Simulation summary

NaCuZr2F11 (P-1), (010)-oriented surface, outermost layer CuF2, subsurface F and, on the other side, outermost layer F, subsurface F and Zr / r²SCAN / mean surface excess energy per unit area: 0.54 J/m^2 / azimuthally averaged mean surface stress (tensile > 0): 0.0 N/m
HgCdTe2 (Cm), (10-1)-oriented surface, outermost layer HgCdTe2, subsurface HgCdTe2 / r2SCAN+rVV10 / mean surface excess energy per unit area: 0.27 J/m^2 / azimuthally averaged mean surface stress (tensile > 0): 0.2 N/m
La6As5Te (C2/m), (010)-oriented surface, outermost layer 2 As, subsurface 2 La and, on the other side, outermost layer La2AsTe, subsurface 2 As / r2SCAN+rVV10 / mean surface excess energy per unit area: 1.22 J/m^2 / azimuthally averaged mean surface stress (tensile > 0): 0.9 N/m
La5Ru2Sn (I4/mcm), (110)-oriented surface, outermost layer 2 La, subsurface La2Sn2 and, on the other side, outermost layer Ru, subsurface La4Ru2 / r²SCAN / mean surface excess energy per unit area: 0.89 J/m^2 / azimuthally averaged mean surface stress (tensile > 0): 0.1 N/m
Ti2ZnN MAX phase, (0001)-oriented surface, outermost layer Ti, subsurface N and, on the other side, outermost layer Zn, subsurface Ti / r²SCAN / mean surface excess energy per unit area: 1.97 J/m^2 / azimuthally averaged mean surface stress (tensile > 0): 2.0 N/m
Ru4Al13 (C2/m), (40-1) surface, ending in 4 Al (out of Ru2Al9) over 2 Al, Ru2Al5 (out of Ru2Al9) and Al and, on the other side, ending in 4 Al (out of Ru2Al9) over 2 Al, Al, Ru2Al5 (out of Ru2Al9) and Al / r²SCAN / mean surface excess energy per unit area: 1.65 J/m^2 / azimuthally averaged mean surface stress (tensile > 0): 1.5 N/m
NiSi2 (Cmce), (001) surface, ending in 2 Si over Si and, on the other side, ending in Si over 2 Ni / r²SCAN / mean surface excess energy per unit area: 1.50 J/m^2 / azimuthally averaged mean surface stress (tensile > 0): -0.1 N/m
β-Ti3Au, (110)-oriented surface, outermost layer Ti, subsurface Ti and Ti and, on the other side, outermost layer Au, subsurface Ti / r²SCAN / mean surface excess energy per unit area: 2.33 J/m^2 / azimuthally averaged mean surface stress (tensile > 0): 1.9 N/m
ThCr2Si2-type PrCo2P2, (001)-oriented surface, outermost layer P, subsurface 2 Co and, on the other side, outermost layer Pr, subsurface P / r²SCAN / mean surface excess energy per unit area: 1.28 J/m^2 / azimuthally averaged mean surface stress (tensile > 0): 0.8 N/m
Ba2Cu2ThS5 (C2/m), (001)-oriented surface, outermost layer S, subsurface Th and, on the other side, outermost layer Cu, subsurface BaS / r²SCAN / mean surface excess energy per unit area: 0.68 J/m^2 / energy of filled surface states above the top of the valence band: 0.51 eV / azimuthally averaged mean surface stress (tensile > 0): -0.1 N/m
Ca3Ag2Al7 (R-3m), (10-11)-oriented surface, outermost layer Ca, subsurface Al and, on the other side, outermost layer Al, subsurface Ca / r²SCAN / mean surface excess energy per unit area: 1.01 J/m^2 / azimuthally averaged mean surface stress (tensile > 0): 1.0 N/m
W2C (Pnnm), (100)-oriented surface, outermost layer W, subsurface W and, on the other side, outermost layer C, subsurface W / r²SCAN / mean surface excess energy per unit area: 3.40 J/m^2 / azimuthally averaged mean surface stress (tensile > 0): 1.8 N/m
Y6Co2Zn (Immm), (011)-oriented surface, outermost layer Zn, subsurface Y and, on the other side, outermost layer Y, subsurface Co / r²SCAN / mean surface excess energy per unit area: 1.11 J/m^2 / azimuthally averaged mean surface stress (tensile > 0): 0.9 N/m
YRh2GeSi (I4mm), (103)-oriented surface, outermost layer Rh, subsurface Si and, on the other side, outermost layer Rh, subsurface Ge / r²SCAN / mean surface excess energy per unit area: 1.55 J/m^2 / azimuthally averaged mean surface stress (tensile > 0): 0.1 N/m
Fe2TiO5 (C2/c), (001)-oriented surface, outermost layer O, subsurface Ti and, on the other side, outermost layer O, subsurface Fe / r2SCAN+U / mean surface excess energy per unit area: 1.37 J/m^2 / azimuthally averaged mean surface stress (tensile > 0): -0.1 N/m
LaAuGe (P63mc), (0001)-oriented surface, outermost layer a half layer of La, subsurface Au and, on the other side, outermost layer a half layer of La, subsurface Ge / r²SCAN / mean surface excess energy per unit area: 1.26 J/m^2 / azimuthally averaged mean surface stress (tensile > 0): 0.3 N/m
Ag3SbO4 (P4122), (100)-oriented surface, outermost layer Ag, subsurface 2 O and, on the other side, outermost layer Ag, subsurface Ag and Sb / r²SCAN / mean surface excess energy per unit area: 0.87 J/m^2 / azimuthally averaged mean surface stress (tensile > 0): 1.1 N/m
Ca6MgAl (I4/mmm), (001)-oriented surface, outermost layer 2 Ca, subsurface MgAl and, on the other side, outermost layer 2 Ca, subsurface 2 Ca and MgAl / r²SCAN / mean surface excess energy per unit area: 0.49 J/m^2 / azimuthally averaged mean surface stress (tensile > 0): 0.3 N/m
Tb2FeGa8 (P4/mmm), (101) surface, ending in Ga over Ga and Tb and, on the other side, ending in Ga over Tb / r²SCAN / mean surface excess energy per unit area: 1.28 J/m^2 / azimuthally averaged mean surface stress (tensile > 0): 1.5 N/m
CaLa5Te6 (C2/m), (001)-oriented surface, outermost layer CaLa2, subsurface 3 Te and, on the other side, outermost layer 3 Te, subsurface 3 La / r2SCAN+rVV10 / mean surface excess energy per unit area: 1.14 J/m^2 / azimuthally averaged mean surface stress (tensile > 0): 0.1 N/m
GaAl3As4 (P-43m), (110) surface, ending in GaAlAs2 over Al2As2 and, on the other side, ending in Al2As2 over GaAlAs2 / r²SCAN / mean surface excess energy per unit area: 0.82 J/m^2 / surface LUMO depth below the bulk conduction band minimum: 0.18 eV / azimuthally averaged mean surface stress (tensile > 0): 0.6 N/m
W3MoTe2Se4S2 (P3m1), (0001) surface, ending in Se over Mo, Se and Te and, on the other side, ending in S over W, S, Se and W / r2SCAN+rVV10 / mean surface excess energy per unit area: 0.19 J/m^2 / cleavage energy Ecl: 23.7 meV/Å² / azimuthally averaged mean surface stress (tensile > 0): 0.0 N/m
Ba3Ga4Si2 (C2/m), (20-1) surface, ending in Ba over Ga and, on the other side, ending in Ga over Si / r²SCAN / mean surface excess energy per unit area: 0.86 J/m^2 / azimuthally averaged mean surface stress (tensile > 0): 0.6 N/m
Ca3Au3In (Pnma), (100)-oriented surface, outermost layer Ca, subsurface Ca and In and, on the other side, outermost layer Ca, subsurface Au / r²SCAN / mean surface excess energy per unit area: 0.83 J/m^2 / azimuthally averaged mean surface stress (tensile > 0): 0.2 N/m